First-principles data

We ran r²SCAN on the (10-14) surface of HfZnO<sub>3</sub> (space group #161) (remark: may be polar) and found that its surface energy σ is 1.81 J/m².
When the (001) surface of Ga<sub>2</sub>Mn<sub>3</sub>O<sub>8</sub> (space group #12) is calculated with r2SCAN+U+rVV10, the surface energy σ is 1.13 J/m².
When the (110) surface of Ta<sub>2</sub>YN<sub>4</sub> (space group #63) is calculated with r²SCAN, the surface energy σ is 1.71 J/m².
When the (101) surface of SrS<sub>3</sub> (space group #113) is calculated with r²SCAN, the surface energy σ is 0.38 J/m².
We ran r²SCAN on the (120) surface of Ta4Ga2C (space group Pbam) and found that its surface energy σ is 2.42 J/m².
When the (11-1) surface of Sc15ZrMo8O48 (space group P1) is calculated with r²SCAN (remark: may be polar), the surface energy σ is 0.88 J/m².
When the (110) surface of Hg<sub>2</sub>CuBSe<sub>4</sub> (space group #82) is calculated with r²SCAN, the surface energy σ is 0.28 J/m².
When the (100) surface of Cs<sub>2</sub>Sr<sub>2</sub>C<sub>3</sub>O<sub>9</sub> (space group #199) is calculated with r2SCAN+rVV10, the surface energy σ is 0.58 J/m².